[r2SCAN+rVV10] one-OH-one-H-per-dimer Ge(100)-(2×1) with all OH on the same side of the row, after 3.1 nm⁻² of the OH is displaced by Cl, removal of one surface atom as GeCl(g), cell area 1.28 nm² (remark: not checked against measurements; an upper bound): removal energy (at the easiest site found, with any ligands taken from the surface) = 5.08 eV
[r2SCAN+rVV10] Si₀.₅Ge₀.₅(100) p(2×2) buckled-dimer surface with 6.5 HF nm⁻² adsorbed on the initially clean surface, removal of one surface atom as SiF4(g), cell area 1.23 nm² (remark: not checked against measurements; a rebuilt layer, which a real surface needn't reach; an upper bound; one random arrangement of the alloy): removal energy (at the easiest site found, with any ligands taken from the surface) = 2.27 eV
[rev-vdW-DF2//r2SCAN+rVV10] (2×1)-reconstructed Si(100) with one Br on every dimer atom after Br→F exchange of 3.4 per nm², removal of one surface atom as SiF2(g), cell area 1.18 nm² (remark: not checked against measurements; an upper bound): removal energy (at the easiest site found, with any ligands taken from the surface) = 4.15 eV
[r2SCAN+rVV10] initially bare 4H-SiC(11-20), after adsorbing 14.9 S per nm², removal of one surface atom as SiS(g), 1.07 nm² cell (remark: not checked against measurements; a rebuilt layer, which a real surface needn't reach; an upper bound): removal energy (at the easiest site found, with any ligands taken from the surface) = 4.93 eV